Formula  System  Theory  Remark  rms width of the whole ESR spectrum from In, Ga and H hyperfine coupling [mT]  Standard deviation of the complete electron paramagnetic resonance line shape from hyperfine coupling to all indium, gallium and hydrogen nuclei but the single largest contributor [mT]  Participation ratio P of the spin distribution (~170-atom cell, whole cell = 1)
low-density a-InGaZnO$_4$ model with ρ = 4.75 g·cm⁻³  O vacancy (charge +1; the missing O was bonded to 1 Ga and 2 Zn; nearest metals Ga at 1.8 Å, Zn at 2.6 Å, Zn at 2.8 Å, In at 3.0 Å and Ga at 3.7 Å)  HSE06 on r²SCAN geometries  not checked against measurements; a learned potential made the glass; this form is never the stable one in HSE06  121.5  2.6  0.022